Simulation summary

We ran PBEsol on HSE06 geometries on a N-for-C substitution adjacent to a F-for-C substitution in 4H-silicon carbide (4H polytype, charge +1, spin 1/2, on the hexagonal site of C and the quasi-cubic site of C, about C1 symmetry, nucleus: Si with 3 C at 1.86 to 1.90 Å, with the most spin) (remark: this charge is never the stable one) and found that its atomic spin population (Voronoi partitioning) is 0.321 electrons.

We ran r2SCAN on HSE06 geometries on a Hf monovacancy in m-hafnium oxide (charge -3, spin 1/2, about C1 symmetry, nucleus: Hf with 7 O at 2.06 to 2.22 Å, 3.17 Å from the atom with the most spin) (remark: this charge is never the stable one) and found that its atomic spin population (Voronoi partitioning) is -0.002 electrons.